First-principles data

| crystal | theory | remark | result |
|---|---|---|---|
| a single Ir adatom on Pt(111) under 3% of biaxial tension | transition-state theory on RPBE with PBEsol's prefactor | not checked against measurements; functionals disagree on its spin | site-to-site jump frequency per path along the easiest direction at 25 °C 210 s⁻¹; site-to-site jump frequency per path along the easiest direction at 100 °C 24000 s⁻¹; site-to-site jump frequency per path along the easiest direction at 250 °C 5.3e+06 s⁻¹; site-to-site jump frequency per path along the easiest direction at 400 °C 1.1e+08 s⁻¹ |
| single Ta adatom on 3% biaxially tensile-strained Cu(111) | transition-state theory on PBEsol with r²SCAN+rVV10's prefactor | not checked against measurements; only a scale, as the barrier is under 3 kT | site-to-site jump frequency per path along the easiest direction at 25 °C 1.5e+11 s⁻¹; site-to-site jump frequency per path along the easiest direction at 100 °C 2.6e+11 s⁻¹; site-to-site jump frequency per path along the easiest direction at 250 °C 4.8e+11 s⁻¹; site-to-site jump frequency per path along the easiest direction at 400 °C 6.7e+11 s⁻¹ |
| a single Os adatom on bare θ-TaN(0001), ending in Ta | transition-state theory on rev-vdW-DF2 | the same calculation in r2SCAN+rVV10 missed its lab check on barriers | site-to-site jump frequency per path along the easiest direction at 25 °C 4700 s⁻¹; site-to-site jump frequency per path along the easiest direction at 100 °C 260000 s⁻¹; site-to-site jump frequency per path along the easiest direction at 250 °C 2.5e+07 s⁻¹; site-to-site jump frequency per path along the easiest direction at 400 °C 3.1e+08 s⁻¹ |
| single Zn atom adsorbed on bare Ge(100) in the p(2×2) asymmetric-dimer reconstruction | transition-state theory on rev-vdW-DF2 with r²SCAN+rVV10's prefactor | the same calculation in r2SCAN+rVV10 missed its lab check on barriers | site-to-site jump frequency per path along the easiest direction at 25 °C 530000 s⁻¹; site-to-site jump frequency per path along the easiest direction at 100 °C 1.3e+07 s⁻¹; site-to-site jump frequency per path along the easiest direction at 250 °C 4.6e+08 s⁻¹; site-to-site jump frequency per path along the easiest direction at 400 °C 3.4e+09 s⁻¹ |
| Ag/Ru(10-10) (single adatom) | transition-state theory on RPBE with PBEsol's prefactor | the same calculation in r2SCAN+rVV10 missed its lab check on barriers; the program warned about an electronic state; the slab's magnetism may be an artefact; only a scale, as the barrier is under 3 kT | site-to-site jump frequency per path along the easiest direction at 250 °C 2.3e+11 s⁻¹; site-to-site jump frequency per path along the easiest direction at 400 °C 4.2e+11 s⁻¹ |
| a single F adatom on bare CoSi2(111), ending in a Si-Co-Si trilayer | transition-state theory on r²SCAN+rVV10 | this method missed its lab check on barriers | site-to-site jump frequency per path along the easiest direction at 25 °C 9.4e-10 s⁻¹; site-to-site jump frequency per path along the easiest direction at 100 °C 2.2e-05 s⁻¹; site-to-site jump frequency per path along the easiest direction at 250 °C 2.0 s⁻¹; site-to-site jump frequency per path along the easiest direction at 400 °C 1200 s⁻¹ |
| one In adatom on Si(111):Cl (one Cl on each surface Si) | transition-state theory on HSE06//r²SCAN+rVV10 with r²SCAN+rVV10's prefactor | the same calculation in r2SCAN+rVV10 missed its lab check on barriers; the program warned about an electronic state; may depend on the cell and k-mesh | site-to-site jump frequency per path along the easiest direction at 25 °C 1.5e+10 s⁻¹; site-to-site jump frequency per path along the easiest direction at 100 °C 3.7e+10 s⁻¹ |
| one Al adatom on 4H-polytype SiC(0001) with every top Si capped by one H | transition-state theory on rev-vdW-DF2 | the same calculation in r2SCAN+rVV10 missed its lab check on barriers; the prefactor is assumed, and may be tenfold off; only a scale, as the barrier is under 3 kT | site-to-site jump frequency per path along the easiest direction at 25 °C 1.8e+12 s⁻¹; site-to-site jump frequency per path along the easiest direction at 100 °C 2.9e+12 s⁻¹; site-to-site jump frequency per path along the easiest direction at 250 °C 5.4e+12 s⁻¹; site-to-site jump frequency per path along the easiest direction at 400 °C 8.1e+12 s⁻¹ |